DFT results

| crystal | symmetry | system | theory | remark | result | measured |
|---|---|---|---|---|---|---|
| TiCoNiSi6 | P3m1 | -2% uniaxial strain along [1-100] | SevenNet-0 (machine-learned potential) | - | volume 14.2 Å³ per atom | - |
| HfZrSe₂Te₂ | Pm | - | r2SCAN+rVV10 | - | theoretical band gap 0.00 eV | - |
| Mo₂SSeTe₂ | P6̄m2 | ordering with P6̄m2 symmetry, 0% of pairs unlike | rev-vdW-DF2 | - | formation energy -0.50 eV per atom | - |
| PdNiSi2 | Pmn21 | - | GGA-PBEsol | - | lattice constant a 3.392 Å; lattice constant b 5.363 Å; lattice constant c 5.825 Å; density 6.936 g/cm³; mean distance to the nearest neighbour 2.332 Å; shortest distance from Pd to its first shell of neighbours 2.330 Å | - |
| CaPbTi₂O₆ (calcium lead titanium oxide) | Pmm2 | - | SevenNet-0 (machine-learned potential) | - | shear modulus (Hill average) 36.63 GPa; Young's modulus (Hill average) 92.75 GPa; Poisson's ratio (Hill average) 0.266; longitudinal speed of sound in a polycrystal 4.652 km/s; transverse speed of sound in a polycrystal 2.627 km/s; elastic Debye temperature 363.3 K | - |
| rutile hafnium oxide | - | - | GGA-PBEsol | - | lattice constant a 4.811 Å; lattice constant c 3.198 Å; density 9.444 g/cm³; mean distance to the nearest neighbour 2.076 Å; shortest distance from O to its first shell of neighbours 2.076 Å; longest distance from O to its first shell of neighbours 2.077 Å | HfO2 (phase not stated): density = 10.108 g/cm³ (X-ray diffraction) |
| FeTaO₂Se₂ | P2/m | - | GGA-PBEsol | - | volume 15.6 Å³ per atom | - |
| delta-titanium nitride | - | - | GGA-PBEsol | - | density of states within about 0.2 eV of the Fermi level 0.423 states/eV per atom; mean Fermi velocity 7.056 10⁵ m/s | - |
| Zr₃TiO₆Te₂ | Pm | - | r²SCAN | - | density 5.522 g/cm³; mean distance to the nearest neighbour 2.136 Å; lattice constant a 6.143 Å; lattice constant b 3.622 Å; lattice constant c 9.128 Å; β of the conventional cell 95.20 ° | - |
| ScAlO₃ (scandium aluminate) | R3m | +2% [112̄0] uniaxial strain | GGA-PBE | doubtful | mean electron effective mass 1.66 electron masses | - |
| MoCrO₃S₃ | Pm | P = 4.5 GPa | TPSS | - | theoretical band gap 0.00 eV | - |
| Mg2ZrTiO6 | P4/mmm | at 5 GPa, started as Cmmm | SCAN | - | theoretical band gap 1.76 eV | - |
| ordered BaCl₀.₄Br₁.₆ | P4/n | - | HSE06@PBE | - | theoretical smallest direct gap 5.619 eV | - |
| ZrSiC₂ | P6₃mc | - | GLLB-SC | - | mean electron effective mass 0.53 electron masses | - |
| L12 Ag₃In | - | - | GGA-PBEsol | doubtful | mean Fermi velocity 12.51 10⁵ m/s | - |
| Ba₃ZrTi₂O₉ (barium zirconium titanium oxide) | P4/mmm | - | GGA-PBEsol | - | formation energy -3.26 eV per atom | - |
| MgO | P42/mnm | +2% uniaxial strain along [001], other dimensions held | GGA-PBEsol | - | mean distance to the nearest neighbour 1.972 Å; shortest distance from Mg to its first shell of neighbours 1.972 Å; longest distance from Mg to its first shell of neighbours 2.011 Å | - |
| WMoSSe₃ | P3m1 | - | PBE+D3(BJ) | - | mean electron effective mass 0.53 electron masses | - |
| TiSi₂O₆ | C222 | ordering with C222 symmetry, 33% of pairs unlike | PBE+U | - | energy relative to the C222 order with 67% unlike pairs 12.83 meV/atom | - |
| A-type scandium oxide | - | - | PBE0 | - | theoretical smallest direct gap 6.427 eV | Sc2O3 (cubic, Ia-3): band gap = 6.0 eV |
| intermetallic Ti₂TaCu₆Pt₃ | Pmm2 | - | EAM (force field) | doubtful: it relaxed to a cell whose proportions differ from the given one's by over 8% | shear modulus (Hill average) 45.73 GPa; Young's modulus (Hill average) 124.5 GPa; Poisson's ratio (Hill average) 0.361; longitudinal speed of sound in a polycrystal 4.085 km/s; transverse speed of sound in a polycrystal 1.905 km/s; elastic Debye temperature 267.2 K | - |
| La₂TiFeO₆ (lanthanum titanium iron oxide) | R3̄ | (0001) biaxial strain, ε = +1% | GGA-PBEsol | - | density of states within about 0.2 eV of the Fermi level 0.315 states/eV per atom; spin polarisation near the Fermi level -100 %; largest spin moment on one atom 3.538 μB; energy relative to the unstrained cell 1.780 meV/atom; mean in-plane stress, positive in tension 2.841 GPa | - |
| CuPt-ordered Ga₀.₅Al₀.₅As | - | - | GGA-PBEsol | - | volume 23.0 Å³ per atom | - |
| BaZnOSe | Pm | (001) biaxial strain, ε = -1.5% | PET-MAD-S 1.6 (machine-learned potential) | - | volume 22.1 Å³ per atom | - |
| VSSe | P6₃mc | - | GGA-PBEsol | - | density of states within about 0.2 eV of the Fermi level 0.445 states/eV per atom; spin polarisation near the Fermi level -31.46 %; largest spin moment on one atom 0.909 μB | - |
| intermetallic ScNbMo₂ | P2/m | - | GGA-PBEsol | - | density of states within about 0.2 eV of the Fermi level 0.995 states/eV per atom; mean Fermi velocity 4.025 10⁵ m/s | - |
| TiGeSi | Fdd2 | - | GGA-PBEsol | - | longest distance from Ge to its first shell of neighbours 2.813 Å | - |
| KLaRu₂O₆ (potassium lanthanum ruthenium oxide) | P4/mmm | +1.2% [001] uniaxial strain | GGA-PBE | doubtful | net magnetic moment 0.18 μB per atom | - |
| Ga₄Te₂SeS | - | nanosheet, uniaxial strain of +1% parallel to the shortest primitive vector | GGA-PBEsol | - | transverse strain in the plane -0.235 % | - |
| intermetallic ThRh₃ | Pm3̄m | - | AM05+SOC | - | density of states within about 0.2 eV of the Fermi level 0.897 states/eV per atom; mean Fermi velocity 4.312 10⁵ m/s | - |
| LiBiHfTiO₆ | F4̄3m | P = 6 GPa | r²SCAN | - | theoretical smallest direct gap 1.907 eV | - |
| TaNb₂WC₂ (tantalum niobium tungsten carbide) | P3m1 | - | GGA-PBE | - | density of states within about 0.4 eV of the Fermi level 0.391 states/eV per atom | - |